Calculated properties

| compound | case | theory | remark | largest force drawing H back toward the surface [eV/Å] | upward shift of the hydrogen atom where the force is largest [Å] | trajectory angle to the surface normal upon detachment of the hydrogen [deg] | lateral KE of the ejected H as it comes clear [eV] | kinetic energy in the slab upon escape of the hydrogen atom [eV] | Δr_max of the slab atoms as the ejected H comes clear [Å] |
|---|---|---|---|---|---|---|---|---|---|
| reconstructed OH-terminated a-InGaZnO₄ surface | recoil ejection of H from the surface, outermost H atom with 1 H-O bond to the surface, 6.049 eV recoil along the outward surface normal, 1.16 nm² cell, 0 K, single trajectory | r2SCAN molecular dynamics | a learned potential made the glass | 5.28 | 0.62 | 65 | 0.64 | 0.07 | 0.22 |
| surface formed when 1.7 H atoms per nm² are added to clean Si(100) with p(2×2) dimer buckling | recoil ejection of H from the surface, outermost H atom with 1 H-Si bond to the surface, 3.689 eV recoil along the outward surface normal, 1.18 nm² cell, 0 K, single trajectory | r2SCAN molecular dynamics | - | 2.90 | 0.53 | 27 | 0.05 | 0.03 | 0.08 |